Calculated properties

HSE06 gives the point defect Ba_La in Rb3LaCl6 (rubidium lanthanum chloride) (space group R-3, no. 148) (sublattice concentration 1/4) a calculated widest gap near the Fermi level of 6.083 eV, a calculated gap between filled and empty levels of 0.225 eV, a net spin moment of the cell of 1 μB and a largest spin moment on one atom of 0.141 μB. r2SCAN gives MgCdZn3Te5 (space group Cm) an energy of formation of -0.65 eV per atom. r2SCAN predicts that Br substituting for S in Cu2ZnSiS2Te2 (space group C2) (1 in 8) has a substitution energy of 1.54 eV. r2SCAN+SOC gives BaAg3Sb2 (barium silver antimonide) (space group C2/m, no. 12) a calculated band gap of 0.00 eV.